(11-20) ordered ZnS0.75Te0.25 surface (R3m), 9.8 Å thick film by HSE12s+SOC -> ionization potential 5.73 eV
ordered Sn1.25Ge0.25Si1.5N4 (P1) by PBEsol -> shear modulus (Hill average) 73.70 GPa, Young's modulus (Hill average) 189.7 GPa, highest zone-centre vibration of the computed cell 979.3 cm⁻¹, energy of mixing from Ge3Si3N8 and Sn3Si3N8 in the Cc structure -9.781 meV/atom, Poisson's ratio (Hill average) 0.287, longitudinal speed of sound in a polycrystal 7.150 km/s
ordered Mg0.4Cd0.4Hg0.2Se0.2Te0.8 (C2) by r2SCAN -> formation energy -0.74 eV/atom
YCu4Ga (Cmmm), neutral Cu vacancy (6-fold site), 36-atom cell, from the pure elements by LDA (remark: doubtful: it includes the strain energy of another functional's geometry) -> formation energy 1.32 eV